Calculated properties

r2SCAN+rVV10 predicts that the ligand transfer O* + NbF5 → O-NbF4* + F*, which hands F to a top Mg atom (originally bonded to 5 O) on clean MgO(100) (surface area of 1.41 nm² per cell) has a d(F–Mg) of the new bond in the product of 1.98 Å and a d(Nb–O) of the new bond in the product of 1.95 Å.